DFT results

hexagonal lanthana in #164, N_{O}-Al_{La} associate, charge 0, spin 1/2, on the O site with 6 La at a mean 2.73 Å, about Cs symmetry / r2SCAN on HSE06 geometries (remark: this charge is never the stable one) / net spin on all the Al atoms 0.00 electrons / net spin on all the La atoms 0.05 electrons / net spin on all the N atoms 0.87 electrons / net spin on all the O atoms 0.08 electrons